Relaxed structures from a DFT study of an O vacancy near the interface of HfO2 on Ge(001)

They can include metastable forms and reference structures, such as a clean host or a free molecule. Learned potentials proposed many of the starting structures, and made any amorphous part.

A periodic cell (Ge88H4Hf37O85), relaxed in HSE06:
214
Lattice="11.3521 0 0 0 11.3521 0 -0.0988 -0.4446 27.7928" pbc="T T T"
Ge 0.248 2.426 0.507
Ge 8.051 5.503 0.54
Ge 5.78 7.923 0.532
Ge 11.013 8.724 0.468
Ge 2.56 0.078 0.593
Ge 4.96 3.22 0.573
Ge 3.189 5.011 0.651
Ge 8.737 11.22 0.684
Ge 9.736 6.982 1.701
Ge 7.003 9.753 1.735
Ge 4.123 1.374 1.921
Ge 6.801 4.029 1.991
Ge 1.378 4.068 1.952
Ge 4.136 6.839 1.975
Ge 1.218 9.883 1.953
Ge 10.019 1.326 2.09
Ge 11.218 5.584 3.17
Ge 2.718 8.402 3.234
Ge 5.594 11.212 3.194
Ge 8.414 2.723 3.311
Ge 8.418 8.386 3.261
Ge 2.713 2.657 3.452
Ge 5.588 5.553 3.461
Ge 11.315 11.22 3.536
Ge 7.019 1.23 4.691
Ge 9.839 4.181 4.69
Ge 1.308 6.953 4.656
Ge 4.172 9.802 4.664
Ge 4.158 4.104 4.811
Ge 7.034 7.008 4.774
Ge 9.814 9.758 4.778
Ge 1.365 1.285 4.92
Ge 5.635 2.675 6.14
Ge 2.731 5.565 6.13
Ge 5.602 8.438 6.138
Ge 11.289 8.353 6.133
Ge 11.263 2.775 6.176
Ge 8.476 5.598 6.16
Ge 2.844 11.206 6.201
Ge 8.425 11.221 6.156
Ge 7.05 4.134 7.542
Ge 4.17 6.982 7.532
Ge 1.369 9.773 7.55
Ge 4.256 1.285 7.618
Ge 9.851 1.307 7.563
Ge 1.362 4.163 7.602
Ge 9.904 6.972 7.617
Ge 7.032 9.82 7.596
Ge 11.313 -0.122 8.931
Ge 5.618 5.57 8.933
Ge 5.684 -0.104 9.036
Ge 2.845 2.763 8.979
Ge 8.483 2.761 8.985
Ge -0.012 5.582 9.03
Ge 2.774 8.37 8.986
Ge 8.524 8.461 8.997
Ge 1.39 1.294 10.315
Ge 7.066 6.993 10.319
Ge 7.114 1.339 10.432
Ge 9.951 4.129 10.423
Ge 4.244 4.186 10.445
Ge 4.214 9.79 10.362
Ge 1.365 7.009 10.484
Ge 9.951 9.866 10.479
Ge 2.79 -0.124 11.719
Ge 8.535 5.646 11.73
Ge 5.655 8.388 11.749
Ge 0.035 2.657 11.806
Ge 5.714 2.757 11.824
Ge 8.642 0.053 11.879
Ge 2.78 5.582 11.863
Ge 0.041 8.499 11.951
Ge 7.087 9.941 13.044
Ge 4.176 1.312 13.09
Ge 1.364 4.113 13.243
Ge 7.328 4.06 13.169
Ge 4.226 6.988 13.236
Ge 9.923 7.013 13.276
Ge 1.501 9.949 13.393
Ge 10.106 1.347 13.498
Ge 5.967 5.677 14.269
Ge 5.561 -0.141 14.415
Ge 10.883 5.131 14.451
Ge 8.27 8.413 14.494
Ge 2.773 2.601 14.587
Ge 9.206 3.319 14.646
Ge 3.255 8.774 14.624
O 6.847 7.256 14.712
Ge 0.443 0.21 14.996
O 4.482 10.019 15.284
H 6.324 0.588 15.544
O 4.025 3.295 15.558
O 1.741 1.426 15.676
H 0.027 5.474 15.838
O 5.963 5.282 16.023
O 8.099 8.832 16.245
O 3.112 5.755 16.269
O 2.704 8.487 16.263
O 8.877 3.074 16.405
O 11.064 10.921 16.479
O 8.568 5.995 16.71
Hf 6.686 7.173 16.828
O 0.123 7.861 16.981
Hf 4.206 4.447 17.218
O 5.004 7.984 17.318
O 4.339 0.635 17.389
O 5.946 3.019 17.435
Hf 1.944 6.899 17.406
Hf 7.608 4.22 17.496
Hf 4.16 9.775 17.496
O 8.168 0.568 17.578
O 2.155 10.585 17.584
O 2.543 3.211 17.699
Hf 2.465 1.17 17.828
O 0.357 5.582 17.87
O 6.184 10.324 17.877
Hf 6.238 1.1 17.984
Hf 0.312 9.636 18.004
Hf 9.953 6.695 18.145
Hf 8.228 9.851 18.117
O 5.965 5.586 18.358
O 7.609 7.796 18.549
Hf 9.733 1.611 18.564
O 0.58 1.583 18.737
O 9.92 8.62 18.711
Hf 1.074 3.984 18.813
O 2.805 5.522 18.832
O 1.878 8.261 18.924
O 10.474 3.55 18.968
O 8.457 5.358 18.99
O 9.9 10.943 19.022
O 8.105 2.792 19.075
O 4.037 9.878 19.571
O 5.734 0.874 19.886
O 2.803 1.242 19.929
Hf 6.821 6.499 19.907
O 0.86 10.327 19.941
O 4.439 3.661 19.969
O 7.645 10.194 20.074
O 10.474 6.167 20.265
Hf 9.159 4.125 20.473
O 5.938 8.158 20.577
O 10.111 1.42 20.705
O 1.61 4.061 20.719
Hf 2.475 9.072 20.725
Hf 5.708 10.22 20.74
Hf 0.929 0.724 20.77
Hf 3.452 5.232 20.761
Hf 4.473 2.028 21.01
Hf 9.338 10.561 21.087
O 3.268 7.222 21.249
O 7.933 5.566 21.324
O 5.383 5.734 21.41
O 10.531 3.807 21.922
O 9.383 8.64 21.913
O 8.067 3.13 22.005
Hf 10.736 6.998 22.012
O 2.029 10.853 22.049
O 0.86 8.384 22.059
O 4.118 9.506 22.071
O 10.924 -0.241 22.301
O 5.322 0.381 22.307
O 8.269 0.302 22.401
Hf 5.023 7.685 22.37
O 3.082 1.895 22.49
O 5.313 3.181 22.669
Hf 1.023 3.945 22.695
O 3.038 4.625 22.694
Hf 6.779 4.575 22.691
O 6.672 9.337 22.717
Hf 9.622 1.978 22.804
O 0.376 2.033 23.323
O 0.627 5.814 23.29
O 6.659 6.777 23.333
Hf 3.56 -0.013 23.396
O 9.408 6.476 23.427
Hf 0.622 9.849 23.469
Hf 8.215 8.221 23.684
Hf 6.714 -0.152 23.864
Hf 3.793 3.337 24.059
O 4.532 7.527 24.326
O 2.447 9.901 24.305
O 9.437 3.428 24.436
O 10.322 9.028 24.39
O 9.481 0.95 24.633
O 7.208 4.709 24.627
O 1.728 3.73 24.705
O 4.954 10.532 24.683
O 3.007 1.448 24.926
O 6.914 1.584 24.913
O 7.962 9.929 24.883
O 0.329 -0.199 25.14
O 4.671 4.777 25.074
Hf 9.162 5.406 25.136
Hf 1.018 1.704 25.274
Hf 5.95 6.334 25.321
Hf 1.381 5.792 25.402
O 7.983 7.093 25.477
O 2.078 7.6 25.593
Hf 3.609 8.882 25.606
Hf 9.756 10.549 25.608
Hf 8.495 2.272 25.832
O 10.904 5.764 25.998
O 10.916 2.347 26.649
O 5.119 7.821 26.689
O 8.524 4.148 26.899
O 8.566 0.467 27.006
H 5.33 2.364 26.961
O 2.335 5.096 26.974
H 0.251 7.897 26.964
O 3.238 9.988 27.208
O 1.447 0.919 27.526
O 6.616 6.062 27.578
O 9.819 9.647 27.555

A periodic cell (Ge176H8Hf74O171, charge +2), relaxed in HSE06:
429
Lattice="11.3521 11.3521 0 -11.3521 11.3521 0 -0.0988 -0.4446 27.7928" pbc="T T T"
Ge 0.288 2.317 0.49
Ge -5.436 7.94 0.498
Ge 5.822 7.923 0.519
Ge -0.256 8.764 0.465
Ge 0.321 13.803 0.53
Ge -0.289 20.103 0.465
Ge -3.151 5.512 0.551
Ge 8.747 11.279 0.646
Ge 2.66 11.408 0.625
Ge 3.311 16.388 0.618
Ge -3.265 16.847 0.567
Ge 3.245 4.946 0.661
Ge -2.577 11.249 0.714
Ge -8.727 11.3 0.659
Ge -6.289 14.555 0.657
Ge 5.106 14.615 0.651
Ge -1.507 7.012 1.696
Ge 7.058 9.769 1.703
Ge -1.584 18.369 1.684
Ge -4.271 9.768 1.757
Ge 1.404 4.01 1.917
Ge 4.151 6.864 1.933
Ge -7.184 12.682 1.926
Ge 4.2 12.749 1.927
Ge 1.457 15.473 1.913
Ge 4.233 18.242 1.942
Ge 1.28 9.917 1.983
Ge 1.271 21.184 2.022
Ge -1.335 1.355 2.09
Ge -1.284 12.716 2.095
Ge -4.476 15.415 2.064
Ge 6.913 15.489 2.052
Ge -0.09 16.958 3.146
Ge -0.063 5.572 3.157
Ge -5.701 11.219 3.211
Ge 5.65 11.222 3.189
Ge -2.859 8.395 3.265
Ge 2.752 8.407 3.258
Ge 8.44 8.408 3.256
Ge 2.781 19.73 3.281
Ge -8.605 13.993 3.438
Ge -2.883 14.088 3.36
Ge 2.768 14.053 3.429
Ge 8.457 14.105 3.354
Ge 5.585 5.585 3.465
Ge 0.002 11.259 3.546
Ge 5.624 16.956 3.49
Ge -0.032 22.587 3.521
Ge -1.465 4.225 4.705
Ge 1.336 6.97 4.654
Ge -7.133 9.834 4.681
Ge 4.212 9.838 4.663
Ge -4.293 12.604 4.702
Ge 7.049 12.613 4.688
Ge -1.464 15.579 4.698
Ge 1.338 18.309 4.66
Ge 4.163 4.118 4.797
Ge 7.038 7.041 4.763
Ge -4.275 7.054 4.783
Ge -1.5 9.8 4.775
Ge 9.827 9.79 4.766
Ge 4.184 15.495 4.808
Ge -9.974 12.651 4.904
Ge 1.406 12.696 4.903
Ge 2.748 5.593 6.129
Ge -0.046 8.379 6.13
Ge -5.701 14.055 6.131
Ge 5.651 14.054 6.13
Ge 2.739 16.93 6.14
Ge -0.053 19.73 6.113
Ge -0.066 2.8 6.182
Ge -2.859 5.626 6.173
Ge -5.725 8.46 6.162
Ge 5.607 8.455 6.156
Ge -8.506 11.224 6.205
Ge -2.903 11.244 6.168
Ge 2.852 11.234 6.198
Ge 8.437 11.248 6.157
Ge -0.069 14.158 6.186
Ge -2.877 16.976 6.154
Ge -4.299 4.163 7.528
Ge 4.164 7.014 7.546
Ge 1.367 9.811 7.545
Ge -4.299 15.514 7.535
Ge 4.165 18.367 7.523
Ge 1.359 21.152 7.535
Ge 1.364 4.223 7.594
Ge -1.45 7.03 7.611
Ge -4.31 9.868 7.599
Ge 7.035 9.858 7.585
Ge -7.095 12.679 7.599
Ge -1.491 12.696 7.563
Ge 4.265 12.675 7.601
Ge 9.849 12.704 7.551
Ge 1.359 15.56 7.609
Ge -1.454 18.37 7.586
Ge -0.055 -0.089 8.919
Ge -5.757 5.585 8.912
Ge 5.609 5.586 8.938
Ge -0.055 11.253 8.949
Ge -2.873 2.803 8.984
Ge 2.83 2.804 8.963
Ge -0.035 5.632 9.031
Ge 2.757 8.42 8.995
Ge -2.86 8.485 9.014
Ge 8.495 8.474 8.989
Ge -5.702 11.267 9.032
Ge 5.667 11.268 9.03
Ge -2.874 14.14 8.987
Ge 2.813 14.118 8.968
Ge -0.053 16.975 9.023
Ge 2.748 19.751 8.973
Ge 1.36 1.368 10.271
Ge -4.346 7.032 10.291
Ge 7.047 7.019 10.309
Ge -7.193 9.83 10.347
Ge 1.377 12.677 10.321
Ge -1.441 4.211 10.419
Ge 4.194 9.841 10.367
Ge 9.922 9.895 10.439
Ge -4.273 12.719 10.402
Ge 7.102 12.719 10.399
Ge -1.43 15.533 10.421
Ge 4.198 15.565 10.405
Ge 4.218 4.219 10.451
Ge 1.329 7.07 10.481
Ge -1.435 9.897 10.487
Ge 1.328 18.404 10.462
Ge -2.894 5.719 11.725
Ge -5.801 8.371 11.723
Ge 5.625 8.408 11.729
Ge -8.612 11.31 11.674
Ge 2.777 11.283 11.745
Ge -2.877 17.013 11.744
Ge 0.03 2.756 11.768
Ge -5.692 14.095 11.829
Ge 0.018 14.065 11.789
Ge 5.651 14.12 11.769
Ge 2.707 16.932 11.842
Ge 2.751 5.649 11.867
Ge -2.837 11.383 11.878
Ge 8.585 11.4 11.858
Ge -0.033 19.863 11.944
Ge -0.03 8.507 11.996
Ge -4.422 9.924 13.024
Ge 7.025 9.962 13.03
Ge -4.153 4.13 13.08
Ge -7.241 12.686 13.118
Ge 4.175 12.724 13.129
Ge -7.235 6.987 13.222
Ge 4.197 7.058 13.242
Ge -4.133 15.451 13.16
Ge 1.33 4.215 13.257
Ge -1.552 7.072 13.339
Ge -9.962 10.065 13.283
Ge 1.327 15.507 13.296
Ge -1.471 18.368 13.286
Ge -1.311 1.442 13.356
Ge 1.475 9.968 13.363
Ge -1.367 12.771 13.353
Ge -5.559 5.604 14.334
Ge -5.513 17.007 14.347
Ge 8.156 8.368 14.434
Ge -2.283 3.378 14.483
Ge -0.566 5.159 14.456
Ge -3.365 8.374 14.524
Ge -8.356 8.759 14.533
Ge -5.994 11.095 14.454
Ge 5.547 11.249 14.454
Ge -0.543 16.484 14.508
Ge 2.699 2.658 14.597
Ge 3.276 8.868 14.648
Ge -2.261 14.694 14.598
O -4.734 7.187 14.706
O 6.82 7.165 14.71
Ge 2.673 13.912 14.663
Ge 0.26 11.589 14.799
Ge 0.324 0.337 14.895
O -7.103 9.902 15.303
O 4.445 10.112 15.297
O 1.595 1.521 15.536
H 6.342 11.986 15.542
O 1.506 12.752 15.489
H -5.186 11.788 15.561
O -7.507 14.458 15.805
H -0.151 5.423 15.9
H -0.065 16.817 15.908
O 2.057 19.558 15.892
O -5.474 5.199 16.066
O -3.86 8.917 16.149
O 7.943 8.861 16.129
O 3.611 14.06 16.13
O -5.472 16.621 16.087
O -2.683 3.152 16.183
O 2.824 8.433 16.232
O 3.166 5.711 16.309
O -0.497 11.039 16.258
O -2.617 14.406 16.305
O 10.972 11.196 16.401
O 3.24 16.818 16.363
O -3.003 6.106 16.662
O -2.758 17.312 16.717
Hf 6.74 7.124 16.863
Hf -4.889 7.151 16.882
O -6.835 7.878 17.29
O 5.197 8.13 17.319
O -9.138 10.675 17.29
O -0.861 19.89 17.325
Hf -3.77 4.27 17.434
Hf 4.141 4.393 17.363
O 0.49 8.063 17.369
O 2.17 10.638 17.436
O -7.041 12.054 17.428
Hf 2.456 18.288 17.401
Hf 2.193 6.991 17.519
O -1.661 8.812 17.476
O 8.239 11.91 17.472
O -5.413 14.42 17.54
O 5.898 14.39 17.478
Hf -7.26 9.861 17.642
O -3.246 11.891 17.583
Hf 4.109 15.529 17.581
Hf -3.688 15.59 17.58
O 4.376 12.015 17.703
Hf 2.472 12.624 17.68
Hf 4.149 9.774 17.808
O -5.315 10.318 17.832
Hf -8.92 12.657 17.817
O 0.524 17.433 17.829
O 2.293 3.308 17.895
O 0.394 5.733 17.869
Hf -1.352 6.891 17.949
Hf 8.193 9.881 17.933
Hf 0.196 9.963 17.873
Hf -3.276 9.831 18.039
O 6.275 10.421 17.963
Hf -5.155 12.489 18.018
Hf 0.443 21.302 17.982
Hf 6.365 12.521 18.137
O 2.204 14.642 18.06
Hf -1.396 18.196 18.169
Hf -1.488 1.439 18.443
O -5.373 5.621 18.426
O -5.163 17.027 18.444
O -3.842 7.812 18.527
O 7.92 7.807 18.511
O 0.459 12.305 18.519
Hf -1.589 12.825 18.507
O 0.566 0.993 18.652
O 2.013 19.831 18.748
O -0.778 3.376 18.762
O 2.993 5.546 18.843
O 9.964 10.649 18.769
O -0.671 14.696 18.829
O -2.74 5.274 18.95
O 2.884 8.353 18.866
O 8.075 14.016 18.875
O -1.508 10.71 19.033
O -3.156 14.158 19.024
O 2.959 16.96 18.95
Hf 1.006 4.287 19.101
Hf 0.934 15.835 19.061
O -2.676 16.685 19.058
O -7.338 9.896 19.665
O 0.992 10.048 19.844
O -8.481 12.448 19.826
O 4.43 14.92 19.83
O -1.06 7.16 19.866
O 4.355 10.129 19.851
O -5.585 12.221 19.92
O 2.693 12.581 19.88
O -7.006 15.008 19.916
O -1.058 19.223 19.949
Hf -4.423 6.454 19.955
O -3.804 10.192 20.028
Hf -4.263 17.894 20.018
O 7.997 10.086 20.067
O 6 12.301 20.069
O 0.673 21.546 20.06
Hf -2.255 3.814 20.359
O -0.443 16.819 20.408
O -1.325 1.493 20.511
O -1.366 12.715 20.547
Hf -2.023 15.296 20.472
O -5.385 8.101 20.614
Hf 0.891 11.859 20.552
O 1.254 2.975 20.663
O 6.214 8.211 20.668
Hf 9.907 9.707 20.7
Hf 1.058 0.951 20.839
Hf 3.56 5.368 20.793
O 1.362 5.568 20.831
Hf -8.939 9.019 20.765
Hf 2.771 9.104 20.774
Hf -5.666 10.193 20.845
O 1.82 15.392 20.819
Hf 4.414 13.271 20.936
Hf 3.572 16.531 20.876
Hf 6.163 10.306 21.016
Hf -6.859 13.389 20.991
Hf -2.158 10.639 21.089
O -3.494 5.21 21.24
O 3.522 7.289 21.346
O 3.243 18.524 21.268
O -0.798 4.634 21.435
O 5.587 5.725 21.377
O -3.14 16.873 21.403
O -5.905 5.708 21.455
Hf -0.325 6.815 21.643
O -1.949 8.875 21.897
O -0.638 14.782 21.9
Hf -0.672 18.146 21.93
O 2.06 10.858 21.996
O -3.186 14.436 22.024
O -3.067 2.953 22.12
O 0.976 8.332 22.061
O -7.304 9.416 22.108
O -9.455 10.807 22.096
O 0.74 19.626 22.086
O -2.083 19.729 22.127
O 4.223 9.498 22.247
O -0.423 11.214 22.216
O 10.615 10.864 22.25
Hf 0.907 4.018 22.423
Hf -6.295 7.619 22.394
O 7.834 11.466 22.379
O -6.076 11.669 22.359
O 5.261 11.758 22.444
O -8.264 13.112 22.383
O 2.953 4.452 22.492
Hf 5.225 7.727 22.459
O -3.159 11.682 22.466
Hf 9.381 12.634 22.474
O 3.078 13.343 22.522
O 5.377 14.459 22.472
O -6.031 14.529 22.606
O -4.718 9.309 22.718
Hf 1.182 15.112 22.738
Hf -4.471 15.862 22.703
O 0.241 1.968 22.795
Hf -4.494 4.427 22.8
O 3.176 16.029 22.849
O 6.682 9.255 22.938
Hf -1.644 13.241 22.877
O -1.83 6.633 23.011
O -4.537 6.694 23.302
O 0.657 16.963 23.303
O 6.765 6.677 23.43
Hf 0.595 9.824 23.366
Hf -7.892 11.286 23.444
Hf 3.538 11.281 23.424
O 0.444 5.749 23.547
Hf -2.995 8.267 23.547
Hf 0.554 21.121 23.512
O 0.401 13.333 23.578
O -1.811 17.745 23.581
Hf 8.311 8.174 23.902
Hf -4.688 11.148 23.919
Hf -7.669 14.584 23.965
Hf 3.971 14.623 24.012
Hf 6.658 11.209 24.074
O -8.951 9.758 24.321
O 2.393 9.803 24.299
O 4.582 7.447 24.358
O -6.648 7.475 24.376
O -1.014 9.036 24.38
O 1.663 3.681 24.475
O -3.408 4.414 24.547
O 9.579 12.418 24.529
O -1.926 14.704 24.465
O -1.073 3.504 24.56
O -1.034 20.366 24.568
Hf -1.591 5.532 24.674
O -6.468 10.481 24.727
O -1.941 12.25 24.694
O -4.129 15.932 24.681
O 5.362 16.017 24.664
O 4.897 10.484 24.796
O -8.581 12.781 24.78
O 1.932 14.996 24.752
Hf 0.574 1.916 24.863
O -3.384 9.888 24.883
O 3.159 12.74 24.947
O 7.01 13.028 24.871
O 4.604 4.7 24.959
O 8.014 9.98 24.999
O -11.031 11.215 24.989
O -4.55 12.885 24.966
O 0.337 11.123 25.169
Hf -2.113 16.664 25.215
Hf 5.948 6.197 25.33
Hf -5.091 6.389 25.292
O -3.075 6.986 25.297
Hf 1.441 17.033 25.349
Hf 1.483 5.708 25.428
Hf 1.16 12.986 25.379
Hf -2.711 2.649 25.576
Hf -7.699 8.809 25.602
Hf 3.642 8.839 25.604
Hf -1.574 10.522 25.623
O -3.323 18.308 25.618
O 2.164 18.821 25.578
O 2.2 7.475 25.74
Hf 9.794 10.674 25.664
Hf -2.961 13.592 25.822
O -0.304 5.865 26.138
O -0.343 16.974 26.081
O -6.041 7.828 26.647
O -0.433 2.187 26.659
O 5.186 7.785 26.677
O -0.307 13.713 26.682
O 2.675 16.38 26.83
O 2.433 4.78 26.906
H 0.359 7.983 26.961
O -2.799 11.823 27.048
O 8.59 11.834 26.98
H -5.895 13.733 27.044
H 5.477 13.779 27.034
O -2.812 15.421 26.98
H 0.31 19.248 26.971
O -2.746 3.945 27.115
O 3.283 9.927 27.247
O -8.07 9.827 27.277
O -4.549 6.098 27.55
O -1.49 9.672 27.61
O 9.911 9.705 27.609
O 1.531 12.253 27.609
O -4.768 17.329 27.65
O -9.961 12.028 27.725
